{"compound": "hydroxylated (-111) surface of monoclinic ZrO2, with 4.5 bridging OH groups per nm²", "system": "HfCl4 adsorbed on a full inhibitor layer of bis(dimethylamino)dimethylsilane (bound by SiMe2(NMe2)2 + H* → SiC4H12N* + C2H7N; 2.3 per nm²), less one molecule per cell,, slab cell with a surface area of 1.33 nm²", "method": "r2SCAN+rVV10", "remark": "not checked against measurements; includes a rearrangement of the surface", "molecular ΔE_ads (negative for binding) [eV]": -3.29}